With DFT-r2SCAN, we obtain for the (111) surface of MoZn3 (Pm-3m) a surface energy of 2.04 J/m².

Calculations on a (001) slab of ScMo (P4/nmm) with DFT-r2SCAN yield a surface energy of 0.82 J/m².

With DFT-r2SCAN, we obtain for SnGe2O6 (C2) a bulk modulus of 32 GPa.

With DFT-r2SCAN, we obtain for LaIn3 (Pm-3m) a density of 7.41 g/cm³, an energy above competing phases of 10 meV/atom, a cohesive energy of 3.37 eV/atom and a states at Fermi level of 0.58 per eV per atom.

Calculations on N6SO2 (C2/c) with DFT-HSE06 yield a calculated least direct gap of 4.96 eV.

Calculations on Ba2Ni2Ga (P-3m1) with r2SCAN+rVV10 (remark: the magnetic order is undecided) yield a magnetic moment of 0.13 μB per atom.

With r2SCAN+rVV10, we obtain for RbBS3 (P21/c) a calculated band gap of 2.62 eV.

With the study of a defect (r2SCAN, against HSE06's band edges, with one trapped carrier's self-interaction removed), we obtain for interstitial Ga in Zn2Ti3O8 (P63mc) a defect's formation energy in mid-gap, under the growth that favours it of -2.85 eV and an interstitial's formation energy in mid-gap, from its element of -3.30 eV.

With r2SCANh, we obtain for Na2Sn2Se3 (I213) a magnetic moment of 0.00 μB per atom.

With DFT-r2SCAN, we obtain for CuRuO4 (I41md) a mass that the first step gives off as O2 of 2.3 %.

Calculations on Ta8Ru (R-3) with r2SCAN+rVV10 yield a bulk modulus of 220 GPa.

Calculations on La2Zn6Si3 (P-62m) with DFT-r2SCAN yield a density of 6.14 g/cm³, an energy above competing phases of -12 meV/atom, a cohesive energy of 3.27 eV/atom and a states at Fermi level of 0.10 per eV per atom.

With DFT-r2SCAN, we obtain for a (11-21) slab of TbRhSn (P-62m) a surface energy of 1.19 J/m².

With DFT-r2SCAN, we obtain for LaCoGeN (P4/nmm) a formation energy of -0.86 eV per atom.

With DFT-r2SCAN, we obtain for BaGaN (Cmcm) a density of 5.39 g/cm³, a cohesive energy of 3.86 eV/atom and a states at Fermi level of 0.233 per eV per atom.

With the study of a defect (r2SCAN, against HSE06's band edges), we obtain for interstitial Co in CdZn3S4 (P-43m) a defect's formation energy in mid-gap, under the growth that favours it of 1.74 eV and an interstitial's formation energy in mid-gap, from its element of 1.74 eV.

Calculations on CsDyZnTe3 (Cmcm) with r2SCAN+rVV10 (remark: 4f moments left out) yield a magnetic moment of 0.00 μB per atom.

With r2SCAN+rVV10, we obtain for CdBe2Te3 (Cc) a magnetic moment of 0.00 μB per atom.

With DFT-r2SCAN, we obtain for Mg3Rh3Ga (Cmmm) a density of 6.60 g/cm³, an energy above competing phases of 28 meV/atom, a cohesive energy of 4.04 eV/atom and a states at Fermi level of 0.28 per eV per atom.

Calculations on BiScTe3 (R3m) with r2SCAN+rVV10 yield a density of 6.55 g/cm³, an energy above competing phases of 25 meV/atom and a cohesive energy of 3.69 eV/atom.

With DFT-r2SCAN, we obtain for Bi3Ta12MoO36 (P1) (remark: the magnetic order is undecided) a magnetic moment of 0.06 μB per atom.

Calculations on diantimony triselenide (Sb2Se3) (P21/c) with r2SCAN+rVV10 yield a formation energy of -0.26 eV per atom. When Sb2Se3 (Pnma) is measured, the formation enthalpy is -127.7 kJ/mol (298 K).

Calculations on a (111) slab of ZrP2S7 (Fddd) with r2SCAN+rVV10 yield a surface energy of 0.24 J/m².

Calculations on CuBe15O16 (Cm) with DFT-r2SCAN (remark: the magnetic order is undecided) yield a largest atomic moment of 0.68 μB, a magnetisation of 0.05 T and a lead of parallel spins over the best other order of 0.0 meV per magnetic atom.

With the study of adsorption in HSE06+D4 (starting from r2SCAN's structures), we obtain for a (100) slab of Sc2SiS (I41/amd) (slab: large) an adsorption energy of H by HSE06+D4 of -0.35 eV.

With RPBE, we obtain for a (110) slab of HgBeS2 (I-42d) an adsorption energy of H by RPBE of 0.80 eV.

With DFT-r2SCAN, we obtain for a (100) slab of Zr2Ni3 (Cmcm) (NM calculation) a surface energy of 2.16 J/m².

With r2SCAN+rVV10, we obtain for a (10-11) slab of Sc2InTe (P63/mmc) (remark: perhaps lowered by a distortion) a surface energy of 0.86 J/m².

Calculations on Nb3Te2 (I4/mmm) with rev-vdW-DF2 yield a formation energy of -0.34 eV per atom.

Calculations on a (131) slab of Pt2PdSi (Cmcm) with DFT-r2SCAN yield a work function of 5.17 eV.

With r2SCAN+rVV10, we obtain for CeScSi (I4/mmm) a bulk modulus of 62 GPa.

With r2SCAN+rVV10, we obtain for the (110) surface of AgPS (I-4) an ionization energy of 5.88 eV.